{"formula": "interstitial Mo atom in Si-rich hydrogenated amorphous silicon nitride (a-SiN:H) containing 13 at.% H", "case": "εF = Eg/2, referenced to the VBM", "xc": "DD-PBE0 on r²SCAN geometries", "remark": "not checked against measurements; the glass is a bond-switching model; no lower charge was tried", "lowest-energy charge state [e]": 0.00}
{"formula": "interstitial Mg in amorphous BN with sp²-hybridized bonding", "case": "εF = Eg/2, referenced to the VBM", "xc": "PBEsol on r²SCAN geometries", "remark": "not checked against measurements; the glass is a bond-switching model; no lower charge was tried; this method may prefer other sites", "lowest-energy charge state [e]": 0.00}
{"formula": "Y interstitial in hydrogenated amorphous silicon carbonitride (a-SiCN:H, 39 at.% H)", "case": "εF = Eg/2, referenced to the VBM", "xc": "HSE06 on r²SCAN geometries", "remark": "not checked against measurements; the glass is a bond-switching model", "lowest-energy charge state [e]": 1}
{"formula": "an extra Cu atom in organosilicate glass (SiCOH) with CH2 as a quarter of its bridges", "case": "Fermi level at mid-gap", "xc": "HSE06 on r²SCAN geometries", "remark": "not checked against measurements; the glass is a bond-switching model", "lowest-energy charge state [e]": 1}
{"formula": "Na interstitial in a-MgSiO3", "case": "εF = Eg/2, referenced to the VBM", "xc": "DD-PBE0 on r²SCAN geometries", "remark": "not checked against measurements; a learned potential made the glass", "lowest-energy charge state [e]": 1}
{"formula": "single Mo impurity atom in H-free SiOC glass with 9% C", "case": "εF = Eg/2, referenced to the VBM", "xc": "DD-PBE0 on r²SCAN geometries", "remark": "not checked against measurements; the glass is a bond-switching model; no lower charge was tried", "lowest-energy charge state [e]": 0.00}
{"formula": "interstitial Mg in amorphous SiBCN containing 8% H", "case": "εF = Eg/2, referenced to the VBM", "xc": "HSE06 on r²SCAN geometries", "remark": "not checked against measurements; the glass is a bond-switching model; no lower charge was tried; the guest binds to a flaw of the glass in some cells", "lowest-energy charge state [e]": 0.00}
{"formula": "an extra Al atom in hydrogenated amorphous carbon (a-C:H) with 36% H", "case": "Fermi level at mid-gap", "xc": "r²SCAN+rVV10 on r²SCAN geometries", "remark": "not checked against measurements; the glass is a bond-switching model; no lower charge was tried; an electronic state is unsure", "lowest-energy charge state [e]": 0.00}
{"formula": "Si", "sg": "Fd-3m", "case": "rhodium impurity on a silicon site at a pure-edge Lomer dislocation, Burgers vector 1/2⟨110⟩, line along ⟨110⟩, glide plane (001), core structure: 5/7 ring, one defect per 15.4 Å of line", "xc": "HSE06 on r²SCAN geometries", "remark": "not checked against measurements; the crystal between the cell's cores is strongly sheared", "lowest-formation-energy charge state in the dislocation core, EF at midgap [e]": -1, "lowest-formation-energy charge state in the bulk crystal, EF at midgap [e]": 1, "charge transition level ε(+1/0) at the dislocation core, relative to the bulk VBM [eV]": 0.29, "charge transition level ε(0/-1) at the dislocation core, relative to the bulk VBM [eV]": 0.32, "charge transition level ε(+1/0) in the bulk, relative to the VBM [eV]": 0.59, "charge transition level ε(0/-1) in the bulk, relative to the VBM [eV]": 0.88}
{"formula": "extra Na atom in densified amorphous SiO2", "case": "εF = Eg/2, referenced to the VBM", "xc": "HSE06 on r²SCAN geometries", "remark": "not checked against measurements; the glass is a bond-switching model", "lowest-energy charge state [e]": 1}
{"formula": "Mo interstitial in a-Ga2O3", "case": "εF = Eg/2, referenced to the VBM", "xc": "PBEsol on r²SCAN geometries", "remark": "not checked against measurements; a learned potential made the glass; a higher charge may be more stable", "lowest-energy charge state [e]": 4}
{"formula": "an extra Cu atom in hydrogenated amorphous silicon nitride (SiN:H) with 20% H", "case": "Fermi level at mid-gap", "xc": "HSE06 on r²SCAN geometries", "remark": "not checked against measurements; the glass is a bond-switching model; the guest binds to a flaw of the glass in some cells", "lowest-energy charge state [e]": 1}